First-principles data

We ran r²SCAN on cubic lithium perchlorate (space group F4̄3m, cubic) and found that its density is 1.51 g/cc and its cohesive energy (E_coh) is 2.98 eV atom⁻¹. In the lab, LiClO4 (Pnma) shows a density of 2420 kg/m³.
We ran PBE on rhombohedral CsK₂Cu₃As₂ (space group R3̄m, rhombohedral) and found that its density is 4.24 g/cc and its cohesive energy (E_coh) is 2.69 eV atom⁻¹.
When rhombohedral TiFeH₆ (space group R3̄, rhombohedral) is calculated with PBE, the density is 3.92 g/cc, the E_compound − E_competing phases is 265 meV atom⁻¹ and the cohesive energy (E_coh) is 2.90 eV atom⁻¹.
We ran PBE on tetragonal CsHg₄Cl₅ (space group I4/mmm, tetragonal) and found that its density is 5.71 g/cc, its E_compound − E_competing phases is 180 meV atom⁻¹ and its cohesive energy (E_coh) is 1.55 eV atom⁻¹.